Computed values

Cu(dmap)2 adsorbed on Al-terminated θ-CuAl2(001) precovered with 5.5 CH3 per nm², 1.83 nm² cell, dmap: 1-dimethylamino-2-propoxide by optB88-vdW//rev-vdW-DF2 (remark: the same calculation in rev-vdW-DF2 missed its lab check on clean surfaces; the surface itself rearranges; the layer rearranges into a higher form than its reference, and a lower one may exist) → adsorption energy (negative if bound) -3.96 eV